Crystal & Space group & Method & Largest lasting moment of a d shell in the paramagnet [μB] & Largest instantaneous moment of a d shell [μB] & Mass enhancement of the quasiparticles \\
\hline
tetragonal Ti$_{4}$C$_{5}$ & I4/m & PBEsol+DMFT & 0.000 & 1.474 & 1.022 \\